ZrHfGe2O8 (C222) by DFT (PBE) -> electron effective mass m* 0.56 m0
Ga4Cl7 (R-3m), under 4 GPa pressure by DFT (PBEsol) -> electron effective mass m* 0.48 m0